the Ti-Fe-In compound TiFe4In (space group #216) (under biaxial strain of +1.6% in the (111) plane) was studied in DFT-LDA (remark: doubtful), where its density of states within about 0.2 eV of the Fermi level equals 0.775 states/eV per atom, its spin polarisation near the Fermi level equals -6.23 %, its largest spin moment on one atom equals 1.613 μB, its magnetocrystalline anisotropy (positive for an easy axis) equals -0.001 meV/atom, its magnetocrystalline anisotropy per volume (positive for an easy axis) equals -0.010 MJ/m³ and its orbital moment of the most magnetic element equals 0.044 μB.

Within DFT (PBEsol), SnC (space group P-6m2) is found to have a density of states within about 0.2 eV of the Fermi level of 0.476 states/eV per atom, a mean Fermi velocity of 7.994 10⁵ m/s and an energy relative to the R3m structure of 802.8 meV/atom.